Simulation summary

pair of bare Ru(0001) and, as its reference, amorphous SiO$_{2}$ with 4.1 OH/nm², initial uptake of tricarbonyl(trimethylenemethane)ruthenium after the inhibitor butanal (100 Pa; a layer with a one-molecule gap in each cell wherever it stays), precursor at 10 Pa / transition-state theory on optB88-vdW//r²SCAN+rVV10 (no better than guessing on published processes) (remark: r2SCAN+rVV10 missed its lab check on sticking probabilities; first steps on ideal surfaces, not a film's selectivity; one patch of a glass that a learned potential made; the limits are for a further step that takes 1 s or no time; the reference surface relaxed to a lower form; the slab has a lower form; this approach missed its lab check on selectivity; uptake on Ru(0001) is rough) / minimum log10 ratio of the uptake rate on Ru(0001) to that on SiO$_{2}$ at 250 °C: 0.6 / minimum log10 ratio of the uptake rate on Ru(0001) to that on SiO$_{2}$ at 350 °C: 0.8 / upper limit of the log10 uptake-rate ratio Ru(0001)/SiO$_{2}$ at 250 °C: 2.9 / upper limit of the log10 uptake-rate ratio Ru(0001)/SiO$_{2}$ at 350 °C: 4.7